{"formula": "the aqueous cleavage of the Sn-O bond of Sn(OH)3-OGa(OH)2(H2O) (a cluster model of an oxide of In, Ga, Zn or Sn, such as IGZO or ITO) by H2O2 (keeping its O-O bond)", "case": "3 further explicit waters, etchant at 1 mol/L, a path on which the metal first binds the new group", "xc": "r2SCAN-D4/SMD//B3LYP-D4", "remark": "this method missed its lab check; includes the metal's uptake of water; the metal may hold too few waters; forms with a further bridge, which can be much lower, were left out", "reactant-complex free energy at 25 °C, referenced to the free reactants [kJ/mol]": -73.8, "ΔG_TS1 relative to the sum of the isolated reactants (Sn–O bond making, T = 25 °C) [kJ/mol]": -24.4, "ΔG of the first intermediate (bond unbroken, new non-aqua ligand on the metal) vs. separated reactants at 25 °C [kJ/mol]": -39.7, "ΔG(TS2, 2 H transfers) vs. separated reactants at 25 °C [kJ/mol]": -41.1, "second-intermediate free energy referenced to the free reactants (bond not yet broken, entering group other than water bonded to the metal, 25 °C) [kJ/mol]": -79.9, "ΔG‡ of TS3 (step with 2 H transfers) with respect to the separated reactants at 25 °C [kJ/mol]": -39.3}
{"formula": "aqueous-phase oxidation of Ge(SiH3)(OH)2-SiH3 (a model cluster for SiGe) with H2O2 at the Ge-Si bond", "case": "stepwise oxidation mechanism, 4 additional explicit waters, etchant concentration 1 mol/L", "xc": "ωB97M-V/SMD//B3LYP-D4", "remark": "this method missed its lab check", "reactant-complex free energy at 25 °C, referenced to the free reactants [kJ/mol]": 16.6, "ΔG (separated reactants → intermediate, bond uncleaved, T = 25 °C) [kJ/mol]": 74.5, "Gibbs energy of the second transition state relative to the separated reactants (Ge-O forms, Ge-Si breaks, O-O breaks and 3 H transfers, 25 °C) [kJ/mol]": 92.8, "Gibbs energy ΔG of the post-reactive complex relative to the reactants at infinite separation (25 °C) [kJ/mol]": -442.7}
{"formula": "the aqueous oxidation of the Ge-Ge bond of GeH2(GeH3)-GeH3 (a cluster model of germanium) by H2O2", "case": "3 further explicit waters, etchant at 1 mol/L, one-step oxidation", "xc": "LC-ωPBE-D3(BJ)/SMD//B3LYP-D4", "remark": "this method missed its lab check", "reactant-complex free energy at 25 °C, referenced to the free reactants [kJ/mol]": 26.4, "Gibbs energy of the transition state relative to the separated reactants (2 Ge-O bonds form, Ge-Ge breaks, O-O breaks and 4 H transfers, 25 °C) [kJ/mol]": 209.2, "Gibbs energy ΔG of the post-reactive complex relative to the reactants at infinite separation (25 °C) [kJ/mol]": -324.6}
{"formula": "F⁻-induced Si–C bond scission in SiF3–CH3 (low-k SiCOH cluster model) in aqueous solution", "case": "associative pathway, 2 additional explicit waters, etchant concentration 1 mol/L", "xc": "PBE0-D3(BJ)/SMD//B3LYP-D4", "remark": "this method missed its lab check", "reactant-complex free energy at 25 °C, referenced to the free reactants [kJ/mol]": 36.2, "free energy of the adduct intermediate relative to the isolated reactants at 25 °C [kJ/mol]": -14.4, "Gibbs energy of the second transition state relative to the separated reactants (Si-O forms, Si-C breaks and H transfer, 25 °C) [kJ/mol]": 111.3, "Gibbs energy ΔG of the post-reactive complex relative to the reactants at infinite separation (25 °C) [kJ/mol]": -109.8}
{"formula": "Si–Ge bond oxidation in Si(GeH3)(OH)2-GeH3 (SiGe model cluster) by aqueous HO2⁻", "case": "stepwise oxidation mechanism, 3 additional explicit waters, etchant concentration 1 mol/L", "xc": "DLPNO-CCSD(T)/CBS//B3LYP-D4 plus ωB97M-V/SMD solvation", "remark": "this method missed its lab check", "reactant-complex free energy at 25 °C, referenced to the free reactants [kJ/mol]": -19.4, "ΔG_TS1 relative to the sum of the isolated reactants (Si–O bond making, T = 25 °C) [kJ/mol]": 21.4, "free energy of the adduct intermediate relative to the isolated reactants at 25 °C [kJ/mol]": -7.7, "ΔG(TS2) vs. separated reactants (Ge–O forming, Si–Ge and O–O breaking, H transfer, 25 °C) [kJ/mol]": 0.5, "Gibbs energy ΔG of the post-reactive complex relative to the reactants at infinite separation (25 °C) [kJ/mol]": -480.4}
{"formula": "aqueous-phase scission of the silicon–germanium bond in Si(OH)3-GeH3 (a molecular model for SiGe) by the HF2⁻ ion", "case": "associative pathway, 3 additional explicit waters, etchant concentration 1 mol/L", "xc": "ωB97M-V/SMD//B3LYP-D4", "remark": "this method missed its lab check", "reactant-complex free energy at 25 °C, referenced to the free reactants [kJ/mol]": 10.5, "free energy of TS1 (Si–F formation with H transfer) relative to the isolated reactants at 25 °C [kJ/mol]": 40.2, "ΔG(INT1, adduct) at 25 °C relative to separated reactants [kJ/mol]": 29.0, "ΔG‡ of the second TS (Si–Ge scission with H transfer, 25 °C) measured from the separated reactants [kJ/mol]": 38.3, "free energy of intermediate 2, with the bond cleaved and a new group on the centre, relative to the isolated reactants at 25 °C [kJ/mol]": 16.6, "Gibbs energy ΔG of the post-reactive complex relative to the reactants at infinite separation (25 °C) [kJ/mol]": -99.5}
{"formula": "HCl-induced rupture of the Zn–O bond of Zn(OH)(H2O)2–OSn(OH)3 in aqueous medium (cluster representing an oxide of In, Ga, Zn or Sn, like IGZO or ITO)", "case": "reactants plus 3 explicit H2O, preformed etchant complex conc. 1 M, incoming group attaches to the metal first", "xc": "LC-ωPBE-D3(BJ)/SMD//B3LYP-D4", "remark": "this method missed its lab check; includes the metal's uptake of water; the metal may hold too few waters; forms with a further bridge, which can be much lower, were left out", "reactant-complex free energy at 25 °C, referenced to the free reactants [kJ/mol]": -119.5, "ΔG_TS1 relative to the sum of the isolated reactants (Zn–Cl bond making, T = 25 °C) [kJ/mol]": -111.3, "relative free energy of the pre-cleavage intermediate carrying a new non-aqua ligand on the metal (25 °C, sum of isolated reactants set to zero) [kJ/mol]": -148.8, "free energy of the second transition state (Zn–O bond breaking) relative to the isolated reactants at 25 °C [kJ/mol]": -124.1, "Gibbs energy ΔG of the post-reactive complex relative to the reactants at infinite separation (25 °C) [kJ/mol]": -143.3}
{"formula": "aqueous hydrolysis of the Si-N bond of SiF3-N(SiH3)2 (Si3N4 cluster model) assisted by F⁻", "case": "associative pathway, 3 additional explicit waters, etchant concentration 1 mol/L", "xc": "PBE0-D3(BJ)/SMD//B3LYP-D4", "remark": "this method missed its lab check", "reactant-complex free energy at 25 °C, referenced to the free reactants [kJ/mol]": 42.0, "ΔG(INT1, adduct) at 25 °C relative to separated reactants [kJ/mol]": -26.2, "Gibbs free energy change ΔG on going from the separated reactants to the second TS (Si–O bond formation) at 25 °C [kJ/mol]": -3.7, "G(INT2, adduct) − G(separated reactants) at 25 °C [kJ/mol]": -9.9, "relative free energy ΔG of the adduct INT3 at 25 °C with the separated reactants as reference [kJ/mol]": 26.7, "G_TS4 − ΣG(isolated reactants) at 25 °C (cleavage of the Si–F bond and transfer of H) [kJ/mol]": 37.4}
{"formula": "aqueous Si-Ge scission with F⁻ as the etching species (SiH(GeH3)2-GeH3 cluster for SiGe)", "case": "associative pathway, 3 additional explicit waters, etchant concentration 1 mol/L", "xc": "r2SCAN-D4/SMD//B3LYP-D4", "remark": "this method missed its lab check", "reactant-complex free energy at 25 °C, referenced to the free reactants [kJ/mol]": 36.1, "ΔG_TS1 relative to the sum of the isolated reactants (Si–F bond making, T = 25 °C) [kJ/mol]": 71.3, "ΔG(INT1, adduct) at 25 °C relative to separated reactants [kJ/mol]": 53.1, "free energy of intermediate 2, with the bond cleaved and a new group on the centre, relative to the isolated reactants at 25 °C [kJ/mol]": 80.7, "Gibbs energy at 25 °C of the third activated complex (formation of the Si–O bond and transfer of hydrogen) taking the separated reactants as zero [kJ/mol]": 89.1, "Gibbs energy ΔG of the post-reactive complex relative to the reactants at infinite separation (25 °C) [kJ/mol]": 6.6}
{"formula": "reaction SiH(SiH3)2-SiH3 + NH3 (Si-Si cleavage, aqueous, Si cluster model)", "case": "3 extra explicit H2O, [etchant] = 1 M, direct route, no adduct", "xc": "DLPNO-CCSD(T)/CBS//B3LYP-D4 plus ωB97M-V/SMD solvation", "remark": "this method missed its lab check", "reactant-complex free energy at 25 °C, referenced to the free reactants [kJ/mol]": 32.6, "Gibbs energy of the transition state relative to the separated reactants (Si-N forms, Si-Si breaks and H transfer, 25 °C) [kJ/mol]": 158.2, "Gibbs energy ΔG of the post-reactive complex relative to the reactants at infinite separation (25 °C) [kJ/mol]": 21.1}
{"formula": "the aqueous oxidation of the Si-Si bond of Si(SiH3)2(OH)-SiH3 (a cluster model of silicon) by H2O2", "case": "6 further explicit waters, etchant at 1 mol/L, multistep oxidation", "xc": "ωB97M-V/SMD//B3LYP-D4", "remark": "this method missed its lab check", "reactant-complex free energy at 25 °C, referenced to the free reactants [kJ/mol]": 19.9, "G_rel of the 1st TS (Si–O formation with 2-fold H transfer, 25 °C, separated reactants as reference) [kJ/mol]": 81.0, "free energy of the adduct intermediate relative to the isolated reactants at 25 °C [kJ/mol]": 77.4, "relative Gibbs energy of TS2 at 25 °C (forming Si–O, breaking Si–Si and O–O, 2 H transfers, separated reactants = 0) [kJ/mol]": 87.7, "Gibbs energy ΔG of the post-reactive complex relative to the reactants at infinite separation (25 °C) [kJ/mol]": -499.4}
{"formula": "aqueous TaO(OH)2-OTaO(OH)2 + HBr reaction (Ta–O cleavage, Ta2O5 cluster model)", "case": "reactants plus 3 explicit H2O, preformed etchant complex conc. 1 M, incoming group attaches to the metal first", "xc": "PBE0-D3(BJ)/SMD//B3LYP-D4", "remark": "this method missed its lab check; includes the metal's uptake of water; the metal may hold too few waters; forms with a further bridge, which can be much lower, were left out", "reactant-complex free energy at 25 °C, referenced to the free reactants [kJ/mol]": -68.7, "ΔG_TS1 relative to the sum of the isolated reactants (Ta–Br bond making, T = 25 °C) [kJ/mol]": -19.8, "relative free energy of the pre-cleavage intermediate carrying a new non-aqua ligand on the metal (25 °C, sum of isolated reactants set to zero) [kJ/mol]": -47.6, "free energy of the second transition state (Ta–O bond breaking) relative to the isolated reactants at 25 °C [kJ/mol]": -15.7, "Gibbs energy ΔG of the post-reactive complex relative to the reactants at infinite separation (25 °C) [kJ/mol]": -34.7}